HSE predicts that Si_Hf near the interface of amorphous SiO2 capped with orthorhombic Hf0.5Zr0.5O2(100) (distance into orthorhombic Hf0.5Zr0.5O2 from interface 1: 4.5 Å, site with 7 O bonds) (remark: one site in one model; a metastable level; this method missed its lab check) has a (-1/-2) charge transition level above the a-SiO2 VBM of 5.47 eV and a (-1/-2) charge transition level below the CBM of amorphous SiO2 of 2.00 eV.
HSE predicts that interstitial C near the interface of SiO2 on 4H-SiC(1-100) (2.4 Å into the 4H-SiC from interface 1, bonded to 1 C + 2 Si at charge +2, bonded to 1 C + 3 Si at charge -2) (remark: one site in one model; its depth differs with its charge; this method missed its lab check) has a (-1/-2) charge transition level above the a-SiO2 VBM of 5.04 eV and a (-1/-2) charge transition level below the CBM of amorphous SiO2 of 2.43 eV.
HSE gives a Si vacancy near the interface of SiO2 on Si(111) (7.8 Å into the Si from interface 2, at a site bonded to 4 Si) (remark: one site in one model; a nearby site is lower; a lower state of another sort isn't counted; this method missed its lab check) a (-1/-2) charge transition level above the a-SiO2 VBM of 4.65 eV and a (-1/-2) charge transition level below the CBM of amorphous SiO2 of 2.83 eV.
HSE gives Zn on Si's site near the interface of amorphous SiO2 on amorphous InGaZnO4 (1.0 Å into the amorphous SiO2 from interface 1, at a site bonded to 4 O) (remark: one site in one model; a metastable level; not converged with the cell's size; this method missed its lab check) a (-1/-2) charge transition level above the a-SiO2 VBM of 1.64 eV and a (-1/-2) charge transition level below the CBM of amorphous SiO2 of 5.83 eV.
HSE predicts that a Si vacancy near the interface of SiO2 on relaxed Si0.5Ge0.5(001) (0.8 Å into the Si0.5Ge0.5 from interface 2, at a site bonded to 1 Ge + 2 O + 1 Si) (remark: one site in one model; the defect moves or rebonds away from this site; this method missed its lab check) has a (-1/-2) charge transition level above the a-SiO2 VBM of 4.89 eV and a (-1/-2) charge transition level below the CBM of amorphous SiO2 of 2.58 eV.
HSE gives P on Si's site near the interface of SiO2 on Si0.75Ge0.25(001) strained to Si (d = 1.1 Å from interface 1 into a-SiO2, local coordination 4 × O) (remark: one site in one model; one charge is only metastable; this method missed its lab check) a (+1/-1) charge transition level above the a-SiO2 VBM of 4.73 eV and a (+1/-1) charge transition level below the CBM of amorphous SiO2 of 2.74 eV.